DFT results

crystal	symmetry	case	functional	remark	surface energy [J/m²]
SrRhGe3	I4mm	(100) surface, 4.4 Å film	r2SCAN+SOC	doubtful: it includes the strain energy of another functional's geometry	0.9